ωB97M(2) with measured sublimation enthalpies and rev-vdW-DF2's formation energy of the solid run on reaction 5 Al(C2H5)3(g) + TiI4(g) → TiAl(s) + 4 Al(C2H5)2I(g) + 7 C2H2(g) + 21/2 H2(g) (remark: the same calculation in ωB97M-V missed its lab check) finished: reaction enthalpy at 298 K = 17.71 eV
PBEsol with a finer k-mesh on r2SCAN+rVV10 geometries run on shorted capacitor of polar (Pca21) Hf0.5Zr0.5O2 (001) on W(110) and under Mo(110), 8 cation planes thick, ordered alloy, bcc W and bcc Mo strained to fit the film, abrupt single-domain model, polarization counted from cubic fluorite, polarized toward the top interface (remark: the same calculation in HSE06 missed its lab check) finished: electron Schottky barrier height with polarization pointing away from the interface = 1.32 eV, Schottky barrier for electrons ΦBn (P toward the contact) = 1.20 eV, hole Schottky barrier height with polarization pointing away from the interface = 2.72 eV, hole Schottky barrier height with polarization pointing toward the interface = 2.84 eV
DD-RSH-CAM run on c-BAs, Cl-for-As substitution (ClAs) finished: ZPL of the conduction-band-to-defect transition (initial charge state +1) = 0.99 eV, relaxation energy for electron capture in charge state +1 = 0.08 eV, average phonon energy ⟨ħω⟩ for electron trapping at a defect of charge +1 = 52 meV, Huang–Rhys factor (lower bound) for electron capture in the +1 charge state = 1.6, classical electron capture barrier ΔEb (initial charge +1) = 2.44 eV, emission peak energy for radiative electron capture in charge state +1 = 0.91 eV
RPBE//rev-vdW-DF2 run on RuH2(PF3)3(ads) on Ru(0001) (remark: the same calculation in rev-vdW-DF2 missed its lab check; some starts fell apart, so it may be short-lived) finished: formation energy relative to Ru(s), HF(g), PH3(g) and H2(g) = -5.47 eV